Simulation summary

Q: What does r2SCAN give for Sn6SSe3Te2 [C2/m] (-1.2% biaxial strain in the (001) plane)?
A: The cell volume per atom is 28 A^3/atom.